DFT results

Crystal & Symmetry & Method & Remark & Total energy with respect to the P213 structure [meV per atom] \\
\hline
PtSbSe & P3m1 & WC & doubtful: it includes the strain energy of another functional's geometry & 78.52 \\
PtTi & P4/mmm & HISS & doubtful: it includes the strain energy of another functional's geometry & -90.87 \\